DFT results

| crystal | space group | system | method | cell volume per atom [Å³ per atom] |
|---|---|---|---|---|
| MnFePtCo9 | P3m1 | +1% biaxial strain in the (0001) plane | SevenNet-0 (machine-learned potential) | 11 |
| GeSi4 | #166 | - | PET-OMAD-S (machine-learned potential) | 20 |
| ScSnSe2I | #119 | - | DFT (PBEsol) | 32 |
| In3AlN4 | #8 | biaxial ε_∥ = +0.75%, (001) plane | RPBE | 15 |
| GeSi2 | #15 | - | PET-OMAD-S (machine-learned potential) | 21 |
| Cu2TlSe2 | #139 | uniaxial [100] strain of -1.5% | PET-OMat-S (machine-learned potential) | 21 |
| K5RbS6 | #38 | biaxial ε_∥ = -4.5%, (100) plane | PET-MAD-S 1.6 (machine-learned potential) | 30 |
| Cd4SeTe3 | R3m | - | PET-OMAD-S (machine-learned potential) | 33 |